Calculations on a Sb(As) center (5-fold site) in ordered Hf₀.₅Zr₀.₅GeAs (P4mm) (1 in 8) with r2SCAN+rVV10+SOC yield a substitutional energy of 0.78 eV.

With PET-MAD-S 1.6+D3(BJ) (machine-learned potential), we obtain for an isolated sheet of magnesium telluride (MgTe) (R3̄m) (1 layer) a formation energy per atom of -0.93 eV atom⁻¹.

With HSE06, we obtain for the (100) surface of tungsten titanium vanadium oxide (W₂TiVO₈) (Imm2) (10.1 Å film) (remark: doubtful) an ionization energy of 4.26 eV.

With PBEsol, we obtain for the (100) surface of MgCdZn3Te5 (Imm2) (4.4 Å film) an electron affinity of 3.23 eV.